DFT-r2SCAN gives Zr6Ge2Si (P-62m) an optical absorption per unit volume of a small spherical particle in water between 400 and 700 nm of 15 μm²/μm³ and an optical absorption per unit volume of a small spherical particle in water between 700 and 1350 nm of 3.6 μm²/μm³.
DFT-r2SCAN gives Sr3Pt4In2 (C2/m) an optical absorption per unit volume of a small spherical particle in water between 400 and 700 nm of 25 μm²/μm³ and an optical absorption per unit volume of a small spherical particle in water between 700 and 1350 nm of 7.0 μm²/μm³.
DFT-r2SCAN gives W₂Ta₅ (R3̄m, #166) an optical absorption per unit volume of a small spherical particle in water between 400 and 700 nm of 14 μm²/μm³ and an optical absorption per unit volume of a small spherical particle in water between 700 and 1350 nm of 5.5 μm²/μm³.
DFT-r2SCAN gives Zn₈Pd₄Ca (I4/mmm, #139) an optical absorption per unit volume of a small spherical particle in water between 400 and 700 nm of 26 μm²/μm³ and an optical absorption per unit volume of a small spherical particle in water between 700 and 1350 nm of 3.0 μm²/μm³.
DFT-r2SCAN predicts that Re₂Lu (P6₃/mmc, #194) has an optical absorption per unit volume of a small spherical particle in water between 400 and 700 nm of 13 μm²/μm³ and an optical absorption per unit volume of a small spherical particle in water between 700 and 1350 nm of 3.4 μm²/μm³.
DFT-r2SCAN predicts that SnZn₂La₈ (C2/m, #12) has an optical absorption per unit volume of a small spherical particle in water between 400 and 700 nm of 17 μm²/μm³ and an optical absorption per unit volume of a small spherical particle in water between 700 and 1350 nm of 3.8 μm²/μm³.
DFT-r2SCAN predicts that Pd15CuIn4 (P4/mmm) has an optical absorption per unit volume of a small spherical particle in water between 400 and 700 nm of 18 μm²/μm³ and an optical absorption per unit volume of a small spherical particle in water between 700 and 1350 nm of 5.1 μm²/μm³.
DFT-r2SCAN gives TaNbMo2 (P4/mmm) an optical absorption per unit volume of a small spherical particle in water between 400 and 700 nm of 12 μm²/μm³ and an optical absorption per unit volume of a small spherical particle in water between 700 and 1350 nm of 3.9 μm²/μm³.